DFT results

C₆H₂₀CuN₁₀ (#2) by r2SCAN+rVV10 shifted to the HSE06 gap → refractive index at 589 nm (at 50° from b) 1.57, refractive index at 589 nm (at 39° from c) 1.62, refractive index at 589 nm (at 12° from a) 1.94